DFT results

- half-Heusler TiPdGe: LDA (remark: doubtful: it includes the strain energy of another functional's geometry) energy of formation -0.68 eV/atom